First-principles data

Compound  Case  Method  Remark  Shortest Ir–Ir bond [Å]  Longest Ir-Ir bond distance [Å]  Ir–Cl bond length to the adsorbate [Å]
Ir(111), with a quarter layer of O in fcc hollows (2×2)  surface Ir atom (bonded to 9 Ir, and to Cl of the adsorbate; 1.2 Å below the adsorbate-free surface's top heavy atom; one of 3 alike) beside reacted WCl6 (split into Cl5W (on Ir and O) and Cl (on Ir)), coverage 0.98 per nm²  r2SCAN+rVV10  other products may be lower  2.69  2.76  2.30